Simulation summary

We ran GGA-PBEsol on Na2HOCl (space group P21/m) and found that its total (electronic + ionic) dielectric constant is 7.2.

When La$_4$Ti$_3$O$_{12}$ (lanthanum titanium oxide) (space group R$\bar{3}$, no. 148) (biaxially strained by -1.2% in the (11$\bar{2}$0) plane) is calculated with r²SCAN, the total (electronic + ionic) dielectric constant is 51.0.

We ran r²SCAN+D3(BJ) on Mg2ZrS3O (space group Cm) and found that its total (electronic + ionic) dielectric constant is 13.1.

When Rb$_2$ZnGeSe$_4$ (space group I$\bar{4}$2m, no. 121) (biaxially strained by -3% in the (100) plane) is calculated with GGA-PBEsol, the total (electronic + ionic) dielectric constant is 8.9.

We ran r²SCAN+D3(BJ) on Y$_2$Na$_2$S$_2$TeSe (space group Amm2, no. 38) and found that its total (electronic + ionic) dielectric constant is 17.6.

We ran GGA-PBEsol on Cd$_2$BiSbO$_6$ (space group R$\bar{3}$, no. 148) and found that its total (electronic + ionic) dielectric constant is 26.3.

We ran GGA-PBEsol on KAlO$_2$ (potassium aluminum oxide) (space group P6$_3$/mmc, no. 194) and found that its total (electronic + ionic) dielectric constant is 9.6.

We ran r²SCAN on InS (indium sulfide) (space group Pnnm, no. 58) (+1% biaxial (001) strain at constant perpendicular cell length) and found that its total (electronic + ionic) dielectric constant is 13.6.

We ran r²SCAN on BaSrHf2O6 (space group R3) (at 5 GPa) and found that its total (electronic + ionic) dielectric constant is 12.0.

When Cs2GeF2Cl4 (space group I4/mmm) (at 1 GPa) is calculated with r²SCAN+D3(BJ), the total (electronic + ionic) dielectric constant is 5.2.

We ran GGA-PBEsol on InGaAlN3 (space group P3m1) (remark: doubtful) and found that its total (electronic + ionic) dielectric constant is 11.3.

When ordered Mg$_{0.75}$Zn$_{0.25}$Se (space group P$\bar{4}$3m, no. 215) is calculated with GGA-PBEsol, the total (electronic + ionic) dielectric constant is 8.0.